crystal & space group & case & method & remark & result & expt. \\
\hline
C$_{22}$F$_{14}$ (perfluoropentacene) & C2/m & - & rVV10 & doubtful & directional harmonic mean hole mass ⟨1/m$_{h}$*⟩⁻¹ 1.179 m0 & - \\
SrLa$_{2}$Nb$_{2}$O$_{9}$ & I4/mmm & - & DFT-r2SCAN & doubtful & directional harmonic mean hole mass ⟨1/m$_{h}$*⟩⁻¹ 2.435 m0 & - \\
C$_{4}$Br$_{6}$ & C2/m & - & r²SCAN+rVV10 & - & directional harmonic mean hole mass ⟨1/m$_{h}$*⟩⁻¹ 1.767 m0 & - \\
Pb$_{3}$SnHf$_{2}$O$_{9}$ & P4/mmm & under 1.5 GPa pressure & DFT (LDA) & - & directional harmonic mean hole mass ⟨1/m$_{h}$*⟩⁻¹ 1.711 m0 & - \\
Mg$_{4}$ZnS$_{5}$ & R3m & -0.75% uniaxial strain parallel to [11$\bar{2}$0] & DFT-r2SCAN & - & directional harmonic mean hole mass ⟨1/m$_{h}$*⟩⁻¹ 0.674 m0; strain energy 0.264 meV atom⁻¹; σ$_{uniaxial}$ (tensile > 0) -0.497 GPa & - \\
SnGe$_{2}$SiO$_{8}$ & Cmmm & -1.6% uniaxial strain parallel to [010] & DFT (LDA) & - & directional harmonic mean hole mass ⟨1/m$_{h}$*⟩⁻¹ 1.336 m0 & - \\
beta-gallium(III) selenide & - & +1.8% shear, axes [100] and [010] & DFT-r2SCAN & - & directional harmonic mean hole mass ⟨1/m$_{h}$*⟩⁻¹ 0.405 m0; strain energy 0.655 meV atom⁻¹; shear stress component 0.459 GPa & - \\
CdF$_{2}$ (cadmium fluoride) & Pnma & under biaxial strain of +2% in the (010) plane & BEEF-vdW & doubtful & directional harmonic mean hole mass ⟨1/m$_{h}$*⟩⁻¹ 6.110 m0 & - \\
MgCd$_{5}$Te$_{6}$ & C222 & - & DFT-r2SCAN & - & directional harmonic mean hole mass ⟨1/m$_{h}$*⟩⁻¹ 0.254 m0 & - \\
LiS (lithium disulfide) & P6$_{3}$/mmc & under biaxial strain of +3% in the (0001) plane & DFT-PBEsol & doubtful & directional harmonic mean hole mass ⟨1/m$_{h}$*⟩⁻¹ 0.791 m0 & - \\
CdI2-type nickel dioxide & - & +3% uniaxial strain parallel to [0001] & LAK & doubtful & directional harmonic mean hole mass ⟨1/m$_{h}$*⟩⁻¹ 3.724 m0 & - \\
Ge2HfSiO8 & Pmmm & - & vdW-DF3-opt2 & - & directional harmonic mean hole mass ⟨1/m$_{h}$*⟩⁻¹ 1.766 m0 & - \\
Mg$_{4}$Be$_{3}$S$_{6}$Se & R3m & - & DFT-r2SCAN & - & directional harmonic mean hole mass ⟨1/m$_{h}$*⟩⁻¹ 0.673 m0 & - \\
Cd$_{4}$GeSiO$_{8}$ & P2/m & (010) plane strained biaxially by +2.4%, remaining dimensions unchanged & MGGAC & - & directional harmonic mean hole mass ⟨1/m$_{h}$*⟩⁻¹ 2.260 m0 & - \\
C$_{4}$H$_{4}$GaI$_{3}$N$_{2}$ & P$\bar{1}$ & under biaxial strain of +0.8% in the (001) plane & HSE06+D3(BJ) & doubtful & directional harmonic mean hole mass ⟨1/m$_{h}$*⟩⁻¹ 1.986 m0 & - \\
C$_{26}$H$_{16}$Te$_{2}$ & P2/c & - & r²SCAN+D3(BJ) & - & directional harmonic mean hole mass ⟨1/m$_{h}$*⟩⁻¹ 2.226 m0 & - \\
C$_{10}$H$_{4}$N$_{4}$S$_{4}$ & P2$_{1}$/c & under 2 GPa pressure & HSE06+D3 & doubtful & directional harmonic mean hole mass ⟨1/m$_{h}$*⟩⁻¹ 1.020 m0 & - \\
C$_{14}$H$_{8}$O$_{2}$ & P2$_{1}$/c & - & r²SCAN+D3(BJ) & - & directional harmonic mean hole mass ⟨1/m$_{h}$*⟩⁻¹ 3.972 m0 & - \\
Li$_{5}$BiO$_{5}$ & C2/m & - & DFT-r2SCAN & - & directional harmonic mean hole mass ⟨1/m$_{h}$*⟩⁻¹ 1.165 m0 & - \\
Sr$_{9}$Te$_{2}$SeC$_{9}$ & P$\bar{6}$2m & lattice fixed to that of Ca$_{9}$Te$_{2}$SeC$_{9}$ & SCAN+rVV10 & - & directional harmonic mean hole mass ⟨1/m$_{h}$*⟩⁻¹ 0.467 m0 & - \\
C$_{20}$H$_{10}$N$_{4}$O$_{2}$ & P$\bar{1}$ & under 3 GPa pressure & r²SCAN+D3(BJ) & - & directional harmonic mean hole mass ⟨1/m$_{h}$*⟩⁻¹ 2.458 m0 & - \\
Mg2Zn3S4Te & R3m & - & DFT-r2SCAN & - & directional harmonic mean hole mass ⟨1/m$_{h}$*⟩⁻¹ 0.422 m0; median of the optical transition energies 6.447 eV & - \\
SiC (silicon carbide) & P3m1 & (11$\bar{2}$0) plane strained biaxially by +2%, remaining dimensions unchanged & GFN1-xTB (tight binding) & - & directional harmonic mean hole mass ⟨1/m$_{h}$*⟩⁻¹ 0.934 m0; strain energy 13.85 meV atom⁻¹; direction-averaged in-plane stress σ$_{ip}$ (positive for tension) 9.418 GPa & unstrained SiC (alpha, wurtzite, P63mc): hole mass = 1 m_e (300 K) \\
MgBe$_{4}$SSe$_{4}$ & R3m & under biaxial strain of +1% in the (10$\bar{1}$0) plane & EV93 & - & directional harmonic mean hole mass ⟨1/m$_{h}$*⟩⁻¹ 0.680 m0 & - \\